Computed values

PBEsol run on chalcopyrite CdSnAs2 (I-42d) finished: modulus of rigidity (Hill average) = 23.80 GPa, Hill-averaged Young's modulus = 62.37 GPa, elastic stiffness c11 = 75.33 GPa, elastic stiffness c12 = 44.93 GPa, elastic stiffness c13 = 44.76 GPa, elastic stiffness c33 = 74.18 GPa; vs measured: Young's modulus 75 GPa
PET-OMat-S+D3(BJ) (machine-learned potential) run on In2SeS (R3m) finished: modulus of rigidity (Hill average) = 13.92 GPa, Hill-averaged Young's modulus = 36.03 GPa, elastic stiffness c11 = 74.17 GPa, elastic stiffness c12 = 22.48 GPa, elastic stiffness c13 = 13.28 GPa, elastic stiffness c33 = 35.88 GPa